Crystal & Space group & Functional & Current-weighted average electron MFP ⟨ℓ⟩ at 300 K [nm] & Magnitude of the current spin polarization [%] \\
\hline
ScCrRh$_4$Al$_2$ & P4/mmm & DFT-PBEsol & 6.1 & 0.0 \\